- Ru2Si (Pnma): r2SCAN density 9.81 g/cm³, energy above competing phases 39 meV/atom, cohesive energy 6.15 eV/atom, states at Fermi level 0.73 per eV per atom [measured: density = 9.749 g/cm³ (X-ray)]
- Cs₄GeBr₃Cl₃ (R3c): r2SCAN density 3.49 g/cm³, energy above competing phases 11 meV/atom, cohesive energy 3.11 eV/atom
- Na₂PtO₂ (Immm): r2SCAN density 6.74 g/cm³, energy above competing phases -30 meV/atom
- Sn₂SeS (Pmc2₁): rev-vdW-DF2 density 5.55 g/cm³, energy above competing phases 6 meV/atom
- CsNbOF₄ (P4): r²SCAN+rVV10 density 4.03 g/cm³, energy above competing phases 8 meV/atom, cohesive energy 5.32 eV/atom
- monazite-type bismuth(III) phosphate: r2SCAN density 6.79 g/cm³, energy above competing phases -88 meV/atom, cohesive energy 4.93 eV/atom [measured: BiPO4 (P21/m): density = 6.323 g/cm³]
- Li₂Sb (Pmmn): PBEsol density 3.95 g/cm³, states at Fermi level 0.14 per eV per atom [measured: Li2Sb (Mg2Ga type, P-62c): density = 3.79 g/cm³ (directly measured density)]
- ReIrB₄ (Pmm2): r²SCAN+rVV10 density 12.61 g/cm³, energy above competing phases 60 meV/atom, cohesive energy 7.05 eV/atom, states at Fermi level 0.33 per eV per atom